Compound, System, Method, Remark, Result
"Sb–Hf pair (neutral atoms, isolated)", "lowest electronic state found, spin-unrestricted", scalar-relativistic MP2, unlike r2SCAN's, net number of unpaired spins (1.4 Å apart) 1
"Sr–Cd pair (neutral atoms, isolated)", "lowest electronic state found, spin-unrestricted", scalar-relativistic LDA, unlike r2SCAN's, net number of unpaired spins (2.4 Å apart) 0.00; net number of unpaired spins (2.6 Å apart) 0.00
an isolated pair of neutral H and Al atoms, "lowest electronic state found, spin-unrestricted", scalar-relativistic r²SCAN, -, net number of unpaired spins (0.25 Å apart) 2; net number of unpaired spins (0.3 Å apart) 2; net number of unpaired spins (0.35 Å apart) 2; net number of unpaired spins (0.4 Å apart) 2; net number of unpaired spins (0.45 Å apart) 2; net number of unpaired spins (0.5 Å apart) 2
an isolated pair of neutral Ca and Ag atoms, "lowest electronic state found, spin-unrestricted", scalar-relativistic LDA, unlike r2SCAN's, net number of unpaired spins (0.6 Å apart) 1
"Ar–Hf pair (neutral atoms, isolated)", "lowest electronic state found, spin-unrestricted", scalar-relativistic CCSD(T), unlike r2SCAN's, net number of unpaired spins (1 Å apart) 0.00; net number of unpaired spins (1.1 Å apart) 2; net number of unpaired spins (1.2 Å apart) 2; net number of unpaired spins (1.3 Å apart) 2; net number of unpaired spins (1.4 Å apart) 2; net number of unpaired spins (1.5 Å apart) 2
an isolated pair of neutral F and V atoms, "lowest electronic state found, spin-unrestricted", scalar-relativistic r²SCAN, -, net number of unpaired spins (0.125 Å apart) 2; net number of unpaired spins (0.15 Å apart) 2; net number of unpaired spins (0.2 Å apart) 0.00; net number of unpaired spins (0.25 Å apart) 0.00; net number of unpaired spins (0.3 Å apart) 0.00; net number of unpaired spins (0.35 Å apart) 0.00
an isolated pair of neutral C and Sb atoms, "lowest electronic state found, spin-unrestricted", scalar-relativistic r²SCAN, the basis may hold a barely bound electron too tightly, net number of unpaired spins (0.15 Å apart) 1
isolated neutral Cr–Cr atom pair, "lowest electronic state found, spin-unrestricted", scalar-relativistic Hartree-Fock, unlike r2SCAN's, net number of unpaired spins (0.2 Å apart) 2; net number of unpaired spins (0.5 Å apart) 4
an isolated pair of neutral Ta and Os atoms, "lowest electronic state found, spin-unrestricted", scalar-relativistic r²SCAN, -, net number of unpaired spins (1.3 Å apart) 1; net number of unpaired spins (1.4 Å apart) 1; net number of unpaired spins (1.5 Å apart) 1; net number of unpaired spins (1.6 Å apart) 1; net number of unpaired spins (1.8 Å apart) 1; net number of unpaired spins (2 Å apart) 1
an isolated pair of neutral As and Ba atoms, "lowest electronic state found, spin-unrestricted", scalar-relativistic r²SCAN, -, net number of unpaired spins (2.2 Å apart) 1; net number of unpaired spins (2.4 Å apart) 1
"Ge–Se pair (neutral atoms, isolated)", "lowest electronic state found, spin-unrestricted", scalar-relativistic r²SCAN, -, net number of unpaired spins (1.2 Å apart) 0.00; net number of unpaired spins (1.3 Å apart) 0.00; net number of unpaired spins (1.4 Å apart) 0.00; net number of unpaired spins (1.5 Å apart) 0.00; net number of unpaired spins (1.6 Å apart) 0.00; net number of unpaired spins (1.8 Å apart) 0.00
"Al–Ge pair (neutral atoms, isolated)", "lowest electronic state found, spin-unrestricted", scalar-relativistic Hartree-Fock, unlike r2SCAN's, net number of unpaired spins (1.8 Å apart) 3